Calculated properties

When a film, in (110) orientation, of SrTiF₆ (roughly 9 angstroms thick, using the ordered phase's crystallographic axes) is calculated with hybrid DFT (HSE06), the computed minimum vertical band gap is 5.254 eV.
We ran hybrid DFT (HSE06) on the (010) surface of In3Ga2PAs4 (Cm) (6.2 Å film) and found that its computed minimum vertical band gap is 1.399 eV.
When BaCa₂Br₆ (P3̄1m) is calculated with DFT (PBEsol), the computed minimum vertical band gap is 4.698 eV.
When CoAlCl₆ (C2) is calculated with evGW0@r²SCAN, the computed minimum vertical band gap is 4.175 eV.
We ran DFT (PBEsol) on a (110)-oriented surface of RbTlS (C2/m) (8.4 Å thick film) and found that its computed minimum vertical band gap is 1.318 eV.
We ran DFT (r2SCAN) on MgCd₂STe₂ (Cm) and found that its computed minimum vertical band gap is 1.510 eV.
When Te₂O₃F₂ (P1̄) is calculated with TASK, the computed minimum vertical band gap is 4.823 eV.
When Cd2HgSSe2 (P3m1) is calculated with hybrid DFT (HSE06), the computed minimum vertical band gap is 0.849 eV and the hole effective mass m_h* harmonically averaged over directions is 0.209 m₀.
We ran r²SCAN+rVV10 on a sheet of In2ZrI6 (R-3) (1 layer) and found that its computed minimum vertical band gap is 1.603 eV.
When the (11-20) surface of InAl3N2P2 (P3m1) (7.0 Å film) is calculated with HSEsol, the computed minimum vertical band gap is 1.625 eV.
When a (100)-oriented surface of Cs₂YbCl₄ (I4/mmm) (5.3 Å thick film) is calculated with hybrid DFT (HSE06) (remark: doubtful), the computed minimum vertical band gap is 2.800 eV.
We ran DFT (PBEsol) on a (112̄0)-oriented surface of Ga₃PSb₂ (P3m1) (4.2 Å thick film) and found that its computed minimum vertical band gap is 1.442 eV.